Simulation summary

Task: estimate the DFT (PBEsol) result for HfGe2SiO8 [Pmmm, no. 47] (at 7.5 GPa).
Answer: conduction-band effective mass 0.38 m₀